Computed values

rSCAN run on In2GaBN4 [Cm], P = 6 GPa finished: harmonic mean of the directional hole effective masses = 0.300 m₀
rVV10 run on ordered Si2.5Ge0.5C2 [R3m] (remark: doubtful: it includes the strain energy of another functional's geometry) finished: enthalpy of formation = 0.00 eV per atom
PBEsol run on LuH3O3 [P63], +1.5% (11-20) biaxial strain finished: average electron effective mass = 0.46 m₀
r²SCAN run on AlGa6Sb7 [Imm2] finished: mean atomic volume = 29.0 A^3/atom